First-principles data

compound  symmetry  case  theory  result
Cd2Hg2ZnSe5  Cm  +0.75% biaxial strain in the (001) plane  PBEsol  strain-induced change in total energy 0.572 meV/atom; mean biaxial stress (tension positive) 0.449 GPa
Y2Se3  C2/m  +3% biaxial strain in the (001) plane  PBEsol  strain-induced change in total energy 12.99 meV/atom; mean biaxial stress (tension positive) 2.399 GPa
KInS  P21/m  +2% biaxial strain in the (001) plane  PBEsol  strain-induced change in total energy 1.837 meV/atom; mean biaxial stress (tension positive) 0.489 GPa
MgCdSe2  P-4m2  +1.5% biaxial strain in the (100) plane, other dimensions held  LDA  strain-induced change in total energy 4.007 meV/atom; mean biaxial stress (tension positive) 1.711 GPa
Cd2Zn3S3Se2  Imm2  +1% biaxial strain in the (010) plane  LDA  strain-induced change in total energy 1.653 meV/atom; mean biaxial stress (tension positive) 1.204 GPa
PbF4  I4/mmm  +0.5% biaxial strain in the (001) plane  PET-OMat-S+D3(BJ) (machine-learned potential)  strain-induced change in total energy 0.492 meV/atom; mean biaxial stress (tension positive) 1.012 GPa
SiGe  Fmmm  -1.5% biaxial strain in the (001) plane, other dimensions held  GFN1-xTB (tight binding)  strain-induced change in total energy 5.949 meV/atom; mean biaxial stress (tension positive) -2.707 GPa
AlB2N3  P-4m2  +1.5% biaxial strain in the (001) plane, other dimensions held  r2SCAN+D3(BJ)  strain-induced change in total energy 6.913 meV/atom; mean biaxial stress (tension positive) 10.61 GPa
LuAl  Pm-3m  +1.6% uniaxial strain along [001], other dimensions held  SevenNet-l3i5 (machine-learned potential)  strain-induced change in total energy 1.218 meV/atom; uniaxial stress (+ tensile, − compressive) 1.103 GPa
Cs3TeO4F  P-43m  +1.5% biaxial strain in the (111) plane  PBEsol  strain-induced change in total energy 1.407 meV/atom; mean biaxial stress (tension positive) 0.565 GPa
PbSnSSe  R3m  -1% biaxial strain in the (0001) plane  PBEsol  strain-induced change in total energy 1.403 meV/atom; mean biaxial stress (tension positive) -0.814 GPa
Ag4Au2TaNbS8  P-4m2  -3% biaxial strain in the (001) plane, other dimensions held  r2SCAN+SOC  strain-induced change in total energy 10.78 meV/atom; mean biaxial stress (tension positive) -2.293 GPa
InAlSb2  R3m  +1.5% biaxial strain in the (0001) plane, other dimensions held  LDA  strain-induced change in total energy 5.338 meV/atom; mean biaxial stress (tension positive) 1.745 GPa
α-Li2O  -  +1% uniaxial strain along [001]  r2SCAN  strain-induced change in total energy 0.239 meV/atom; uniaxial stress (+ tensile, − compressive) 1.811 GPa
HgZnSSe  P3m1  +2% biaxial strain in the (0001) plane  PET-MAD-S 1.6+D3(BJ) (machine-learned potential)  strain-induced change in total energy 5.394 meV/atom; mean biaxial stress (tension positive) 1.761 GPa
Li2InAlSeS3  P1  +0.8% biaxial strain in the (001) plane  PBEsol  strain-induced change in total energy 0.317 meV/atom; mean biaxial stress (tension positive) 0.288 GPa
ScGa2AlN4  Amm2  -0.75% uniaxial strain along [100]  mBEEF  strain-induced change in total energy 7.436 meV/atom; uniaxial stress (+ tensile, − compressive) -1.980 GPa
2H-SnS2  -  -0.8% biaxial strain in the (10-10) plane  BEEF-vdW  strain-induced change in total energy 0.722 meV/atom; mean biaxial stress (tension positive) -0.530 GPa
FrK4Br5  Immm  +1.2% uniaxial strain along [010]  PBEsol  strain-induced change in total energy 0.494 meV/atom; uniaxial stress (+ tensile, − compressive) 0.341 GPa
CdZnTe2  Pmm2  +1% biaxial strain in the (001) plane  r2SCAN  strain-induced change in total energy 1.005 meV/atom; mean biaxial stress (tension positive) 0.500 GPa
Ga2AlN3  P3m1  +1.5% uniaxial strain along [0001]  PBEsol  strain-induced change in total energy 2.831 meV/atom; uniaxial stress (+ tensile, − compressive) 5.601 GPa
Sc2S3  C2/m  -1.5% uniaxial strain along [010]  WC  strain-induced change in total energy 1.839 meV/atom; uniaxial stress (+ tensile, − compressive) -1.761 GPa
SiC  P42/mnm  -1% uniaxial strain along [100]  PBEsol  strain-induced change in total energy 1.034 meV/atom; uniaxial stress (+ tensile, − compressive) -2.997 GPa
wurtzite AlSb  -  -2.25% biaxial strain in the (0001) plane, other dimensions held  LDA  strain-induced change in total energy 13.34 meV/atom; mean biaxial stress (tension positive) -3.466 GPa